First-principles data

MgZnSeTe (Pmm2) / PET-OMat-S (machine-learned potential) (remark: without LO-TO splitting) / highest optical phonon frequency at Γ 272 cm⁻¹
Zr2CaSrO6 (No. 123) / DFT-r2SCAN / average electron effective mass 0.53 m_e
RuCuAl4 (P4/mmm) / DFT-PBEsol (remark: without LO-TO splitting) / highest optical phonon frequency at Γ 397 cm⁻¹
CuAg2Mo2 (No. 107) / RPBE / V/N 16.0 Å^3/atom